At the DFT (r2SCAN) level, tetragonal Pt3Ag3In8Al4 [No. 123] shows an energy above competing phases of 44 meV/atom and a states at Fermi level of 0.37 per eV per atom.

At the DFT (r2SCAN) level, monoclinic MgIO4(IO3) [No. 5] shows an energy above competing phases of 128 meV/atom and a cohesive energy of 3.17 eV/atom.

According to DFT (r2SCAN), orthorhombic LiScZrO4 [No. 26] has an energy above competing phases of 42 meV/atom.

According to DFT (r2SCAN), cubic TiRh2Be [No. 225] has an energy above competing phases of -80 meV/atom and a states at Fermi level of 0.08 per eV per atom.

At the HSE06+D3 level, tetragonal Pt2SBr2 [No. 119] shows an energy above competing phases of -11 meV/atom.

At the r2SCAN+U+rVV10 level, trigonal LiMnRuCl6 [No. 149] shows an energy above competing phases of 4 meV/atom.

At the DFT (r2SCAN) level, Li2Mn3B2O7 [Cc] shows an energy above competing phases of 48 meV/atom.

According to DFT (r2SCAN), orthorhombic aluminum tetraoxycarbide [No. 36] has an energy above competing phases of -2 meV/atom and a cohesive energy of 6.22 eV/atom.

According to DFT (r2SCAN), Os2SbAsTe2 [P-1] has an energy above competing phases of 22 meV/atom.

According to r2SCAN+rVV10, tetragonal LiBaAgS2 [No. 119] has an energy above competing phases of 25 meV/atom.

According to r2SCAN+rVV10, monoclinic KNaAs2Te2O12 [No. 3] has an energy above competing phases of 16 meV/atom.

At the r2SCAN+U level, orthorhombic LiCrTcO4 [No. 36] shows an energy above competing phases of 20 meV/atom.